Calculated properties

## CaTiO3 in the perovskite structure with 1 La and 1 Sc substituting for Ca and Ti, respectively, per 8 f.u., stress-free P1 structure, one SQS configuration, axes of the pseudocubic cell with a ≤ b ≤ c
r2SCAN+rVV10 results
remark: not checked against measurements; the perovskite cell's tilts and polarity may come from its cation order
average bond angle at the anions bridging octahedra: 153.9 degrees
maximum absolute deviation of the lattice angles α, β, γ from 90°: 1.0 degrees

## perovskite CaTiO3 with 2 Bi for Ca and 2 Sc for Ti in 8 formula units, one quasi-random cell, stress-free, space group P1, pseudocubic axes a ≤ b ≤ c
LDA results
remark: not checked against measurements; the perovskite cell's tilts and polarity may come from its cation order
average bond angle at the anions bridging octahedra: 151.4 degrees
maximum absolute deviation of the lattice angles α, β, γ from 90°: 1.3 degrees